DFT results

Task: estimate the non-SCC DFTB (tight binding) result for SiO$_{2}$ (space group C2) (biaxial ε$_{∥}$ = -1.5%, (001) plane).
Answer: strain energy E$_{s}$ 2.657 meV/atom and mean in-plane stress (negative in compression) -1.756 GPa